DFT results

Hydrogen at an interstitial site in tungstenite (WS<sub>2</sub>) in P6<sub>3</sub>/mmc (2H polytype, at the measured lattice, charge +1, D3h symmetry, local vibrational mode: the 3rd highest of 3, mostly of atoms other than the defect's H, in a phonon gap) was studied in DFT-PBEsol (remark: its lab check passed, but had no case like this), where its harmonic wavenumber equals 197 cm-1.
Within r²SCAN+rVV10, the band of the rock of CH3 bonded to Si (the highest in wavenumber of 3 such; 3 modes per cell) at the reacting site after the step O-H* + SiMe3(NMe2) → O-SiMe3* + HNMe2 on hydroxylated wurtzite ZnO(0001), with 5.6 bridging OH per nm² (1.1 nm² cell) (remark: such values missed their lab check in r2SCAN+rVV10; the slab has an unscreened polarization field; the product may have lower forms) is found to have a harmonic wavenumber (intensity-weighted mean) of 837 cm-1 and a harmonic wavenumber with D in place of H of 717 cm-1.
A defect pair of the oxygen vacancy and hydrogen at an interstitial site in monoclinic HfO<sub>2</sub> in P2<sub>1</sub>/c (charge +1, at a 3-fold site of O, C1 symmetry, local vibrational mode: the highest of 2) was studied in DFT-r2SCAN (remark: the H fills the vacancy), where its harmonic wavenumber equals 1348 cm-1 and its harmonic wavenumber (D in place of the defect's H) equals 967 cm-1.
Within rev-vdW-DF2, the band of the antisymmetric C-H stretch of CH3 bonded to Si (6 modes per cell) at the reacting site after the step Si-H* + SiMe3(NMe2) → Si-SiMe3* + HNMe2 on H/Si(111) at 1 ML coverage (one H atop each surface Si) (A<sub>cell</sub> = 1.2 nm²) (remark: the product may have lower forms) is found to have a harmonic wavenumber (intensity-weighted mean) of 3005 cm-1.